DFT results

Formula & System & Functional & Remark & ΔBE(In 3d) relative to the In mean in the defect-free film [eV] \\
\hline
a-InGaZnO₄ obtained at a quenching rate of 3 K ps⁻¹ & In atom (neighbours O at 2.13, 2.16, 2.16, 2.17, 2.25 and 2.27 Å; nearest metal Zn at 3.00 Å; 2.47 Å from the defect) at interstitial H (charge +1; as a hydroxyl; nearest metals Zn at 2.3 Å, Ga at 2.4 Å, In at 2.5 Å, In at 2.8 Å and Zn at 3.0 Å) & LAK ΔSCF on r2SCAN geometries & not checked against measurements; a learned potential made the glass; includes a lasting rearrangement of the glass; without the cell's charged background, about 0.2 eV higher per unit of positive charge & -0.12 \\